* Ge–Si bond cleavage in GeH3-SiH3 (SiGe cluster model) by HF2⁻ and NH4⁺ in aqueous solution, 3 further explicit waters, etchant at 1 mol/L, its parts already together, direct path with no adduct: PBE0-D3(BJ)/SMD//B3LYP-D4 (remark: this method missed its lab check; ωB97M-V's barriers for Ge and SiGe are far above those from measured etch rates) maximum Gibbs energy rise from the reactants or any minimum to a later transition state at 25 °C 163.0 kJ mol⁻¹, log10 of the Eyring rate constant per bond (s⁻¹) at 25 °C and 1 M preassociated etchant -15.8
* Ge-Ge oxidation step for SiGe in aqueous H2O2 (cluster model: Ge(GeH3)(SiH3)(OH)-GeH3), 3 further explicit waters, etchant at 1 mol/L, an alternative to the lowest path found, multistep oxidation: r2SCAN-D4/SMD//B3LYP-D4 (remark: this method missed its lab check; ωB97M-V's barriers for Ge and SiGe are far above those from measured etch rates) maximum Gibbs energy rise from the reactants or any minimum to a later transition state at 25 °C 104.0 kJ mol⁻¹
* the aqueous cleavage of the Si-Si bond of SiH2-SiH2 in the ring SiH2(SiH2)4 (a cluster model of amorphous silicon) by OH⁻, 3 further explicit waters, etchant at 1 mol/L, associative path: ωB97M-V/C-PCM//B3LYP-D4 (remark: this method missed its lab check) maximum Gibbs energy rise from the reactants or any minimum to a later transition state at 25 °C 49.7 kJ mol⁻¹, decadic logarithm of the Eyring–Polanyi rate per bond in s⁻¹ at 25 °C with etchant at 1 mol dm⁻³ 4.1
* cleavage of the Si–O bond by aqueous OH⁻ in the SiF3-OSiH3 cluster model of SiO2, no further explicit waters, etchant at 1 mol/L, associative path: ωB97M-V/SMD//B3LYP-D4 (remark: this method missed its lab check; with so few waters the barrier may be far off) maximum Gibbs energy rise from the reactants or any minimum to a later transition state at 25 °C 92.7 kJ mol⁻¹, decadic logarithm of the Eyring–Polanyi rate per bond in s⁻¹ at 25 °C with etchant at 1 mol dm⁻³ -3.5
* Ge–O bond rupture on acid hydrolysis of Ge(OH)3-OH with H3O⁺ in aqueous medium, 3 further explicit waters, etchant at 1 mol/L, associative path: ωB97M-V/C-PCM//B3LYP-D4 (remark: this method missed its lab check; probably too high, as the hydronium must stay beside the bond) maximum Gibbs energy rise from the reactants or any minimum to a later transition state at 25 °C 46.6 kJ mol⁻¹, decadic logarithm of the Eyring–Polanyi rate per bond in s⁻¹ at 25 °C with etchant at 1 mol dm⁻³ 4.6